First-principles data

crystal & case & method & remark & result \\
\hline
interstitial oxygen near the interface between amorphous HfO2 and the underlying amorphous In3GaZn2O8 & a-HfO2 side, 5.9 Å from interface 1, nearest neighbors 2 Hf and 1 O (q = +2), 3 Hf (q = -2) & HISS & one site in one model; the glass itself may hold the carrier; includes a wider rearrangement of the stack; the defect moves or rebonds away from this site; not converged with the cell's size; the same calculation in HSE06 missed its lab check & ε(+2/0) − E_VBM, a-In3GaZn2O8 0.60 eV \\
V_O with added N near the a-Al2O3/a-In3GaZn2O8 interface & in the amorphous Al2O3, 0.4 Å away from interface 2 & r2SCAN & one site in one model; one charge is only metastable; includes a wider rearrangement of the stack; the same calculation in HSE06 missed its lab check & ε(+2/+1) − E_VBM, a-In3GaZn2O8 1.63 eV \\